Calculated properties

Q: What does DFT (r2SCAN) give for Ta$_3$GaC (tantalum gallium carbide) [Cmcm, #63]?
A: The elastic constant (C44) is 123 GPa, the elastic constant (C55) is 131 GPa and the elastic constant (C66) is 171 GPa.

Q: What does DFT (r2SCAN) give for InTa$_3$S$_6$ (indium tantalum sulfide) [P6$_3$/mcm, #193]?
A: The field gradient Vzz (In) is -4.35 ×10²¹ V/m², the field gradient's asymmetry (In) is 0.00, the quadrupole coupling size (In) is 81.3 MHz, the highest NQR line (In) is 13.5 MHz, the field gradient Vzz (S) is -2.11 ×10²¹ V/m² and the field gradient's asymmetry (S) is 0.38.

Q: What does DFT (r2SCAN) give for MgCo [Fd-3m]?
A: The magnetisation is 0.61 T and the spin polarisation at Fermi level is -51 %.

Task: estimate the DFT (r2SCAN) result for SrAlGe (strontium aluminum germanide) [P6$_3$/mmc, #194].
Answer: elastic constant (C11) 124 GPa, elastic constant (C12) 39.3 GPa, elastic constant (C13) 24.5 GPa, elastic constant (C33) 58.8 GPa and elastic constant (C44) 40.7 GPa

Task: estimate the DFT (r2SCAN) result for Ca$_5$Si$_2$O$_8$(CO$_3$) [P2$_1$/c, #14].
Answer: gap slope with pressure 64.4 meV/GPa, theoretical gap slope with log volume -5.37 eV, theoretical least direct gap slope with log volume -5.79 eV and hydrostatic bulk modulus 83.5 GPa

Q: What does hybrid DFT (HSE06) give for Fr2SCl6 [Fm-3m]?
A: The theoretical least direct gap is 3.21 eV, the theoretical band gap with spin-orbit coupling is 3.03 eV and the theoretical least direct gap with spin-orbit coupling is 3.20 eV.

Task: estimate the r2SCAN+U result for Pb2MnReO6 [I4mm].
Answer: mean spins with what they induce (Mn) 5.5 μB and mean spins with what they induce (Re) 0.50 μB

Task: estimate the DFT (r2SCAN) result for Sc$_8$IrGa$_3$ intermetallic [P6$_3$mc, #186].
Answer: plasma frequency 0.51 eV, rms Fermi velocity 1.70 ×10⁵ m/s, resistivity times mean free path 355 ×10⁻¹⁶ Ω m², lowest plasma frequency 0.39 eV, highest plasma frequency 0.57 eV and resistivity times mean free path along best axis 312 ×10⁻¹⁶ Ω m²

Task: estimate the DFT (r2SCAN) result for Ni$_3$Rh$_3$Pt$_2$ intermetallic [Pmmm, #47].
Answer: resistivity times mean free path along worst axis 7.25 ×10⁻¹⁶ Ω m² and spin polarisation of current -3 %

Q: What does r2SCAN+rVV10 give for C$_{12}$H$_{38}$CuN$_{16}$O$_{12}$ [P-1, #2]?
A: The site moments (Cu) is 0.59 μB.

Task: estimate the DFT (r2SCAN) result for MoPd$_4$Cu intermetallic [Pmmm, #47].
Answer: mean Bader charge (Mo) 0.91 e, mean Bader charge (Pd) -0.29 e and mean Bader charge (Cu) 0.25 e

Q: What does DFT (r2SCAN) give for Ti$_3$Co$_2$Ni intermetallic [P4/mmm, #123]?
A: The states at the Fermi level is 0.93 per eV per atom.

Task: estimate the DFT (r2SCAN) result for Mo$_2$Cr$_3$C$_2$ (molybdenum chromium carbide) [C2/m, #12].
Answer: mean interband ε2 from 800 to 2500 nm 58

Task: estimate the DFT (r2SCAN) result for LaRh6In5 [Cmmm].
Answer: states at the Fermi level per eV per atom of its element (La 5d) 0.25, states at the Fermi level per eV per atom of its element (La 4f) 0.024, states at the Fermi level per eV per atom of its element (Rh 4d) 0.38, states at the Fermi level per eV per atom of its element (In 5s) 0.028 and states at the Fermi level per eV per atom of its element (In 5p) 0.18

Q: What does r2SCAN+U give for RbBa2VF8 [P2/m]?
A: The net moment is 0.17 μB/atom.

Task: estimate the DFT (r2SCAN) result for Zr$_2$NiGe$_2$ (zirconium nickel germanide) [C2/m, #12].
Answer: elastic constant (C46) 3.4 GPa

Task: estimate the DFT (r2SCAN) result for the 99Ru Mössbauer spectrum of NbRuB [P-62m].
Answer: isomer shift against Ru metal (Ru) -0.04 mm/s, quadrupole coupling (Ru) 0.52 mm/s, field gradient Vzz (Ru) 6.68 ×10²¹ V/m² and field gradient's asymmetry (Ru) 0.55

Task: estimate the r2SCAN+rVV10 result for CsZnCrSe$_3$ (cesium zinc chromium selenide) [P2$_1$/m, #11].
Answer: energy of formation -1.02 eV/atom

Q: What does DFT (r2SCAN) give for Y3PdAu2In3 [P-62m]?
A: The mean Bader basin volume (Y) is 15.9 Å³, the mean Bader basin volume (Pd) is 22.8 Å³, the mean Bader basin volume (Au) is 30.0 Å³ and the mean Bader basin volume (In) is 23.6 Å³.

Q: What does r2SCAN+rVV10 give for TlPrP$_2$Se$_6$ [P2$_1$/c, #14]?
A: The mean Bader basin volume (Tl) is 30.3 Å³, the mean Bader basin volume (Pr) is 20.8 Å³, the mean Bader basin volume (P) is 14.6 Å³ and the mean Bader basin volume (Se) is 30.9 Å³.

Task: estimate the r2SCAN+rVV10 result for PuCCl [C2/m].
Answer: net moment 0.00 μB/atom

Q: What does DFT (r2SCAN) give for sarabauite (CaSb$_{10}$O$_{10}$S$_6$)?
A: The energy of formation is -1.17 eV/atom.

Task: estimate the DFT (r2SCAN) result for LaYCrN4 [P21/m].
Answer: mean Bader basin volume (La) 19.5 Å³, mean Bader basin volume (Y) 13.0 Å³, mean Bader basin volume (Cr) 7.2 Å³ and mean Bader basin volume (N) 15.3 Å³

Task: estimate the DFT (r2SCAN) result for ZrCoGe$_3$ (zirconium cobalt germanide) [Cmmm, #65].
Answer: plasma frequency 3.51 eV, rms Fermi velocity 5.13 ×10⁵ m/s, resistivity times mean free path 21.5 ×10⁻¹⁶ Ω m², lowest plasma frequency 2.20 eV, highest plasma frequency 4.14 eV and resistivity times mean free path along best axis 15.1 ×10⁻¹⁶ Ω m²